| Crystal | Case | Theory | Average in-plane Young's modulus Y_2D [N/m] |
|---|---|---|---|
| WTe2 | sheet | DFT-PBE | 86.09 |
| CdI2 | sheet | DFT-PBEsol | 24.35 |